First-principles data

NaYIn2I6 (R3) was studied in r²SCAN+rVV10, where its hole effective mass (harmonic mean over directions) equals 2.315 m0. Within DFT-r2SCAN, Be2CuInS4 (I-42m) is found to have a hole effective mass (harmonic mean over directions) of 0.605 m0. SrAg2GeS3Se (P1) was studied in MS0, where its hole effective mass (harmonic mean over directions) equals 0.401 m0. K2ScSbTe4 (P2/m) was studied in optB86b-vdW, where its hole effective mass (harmonic mean over directions) equals 0.552 m0. ZnBeSi2As4 (I-4) was studied in DFT-r2SCAN, where its hole effective mass (harmonic mean over directions) equals 0.223 m0. LaGaSe2 (P21/m) was studied in DFT-PBEsol, where its hole effective mass (harmonic mean over directions) equals 0.334 m0, its shear modulus (VRH average) equals 38.21 GPa, its VRH-averaged elastic modulus E equals 95.05 GPa, its isotropic Poisson ratio (VRH) equals 0.244 and its polycrystalline longitudinal sound velocity equals 4.213 km/s. RbKNaSb (P63mc) was studied in DFT-PBEsol, where its hole effective mass (harmonic mean over directions) equals 0.686 m0, its shear modulus (VRH average) equals 9.11 GPa, its VRH-averaged elastic modulus E equals 22.61 GPa, its elastic constant C11 equals 30.35 GPa and its elastic constant C12 equals 9.42 GPa. Within BLYP, CsLi2VO4 (I-42m) (remark: doubtful) is found to have a hole effective mass (harmonic mean over directions) of 1.457 m0.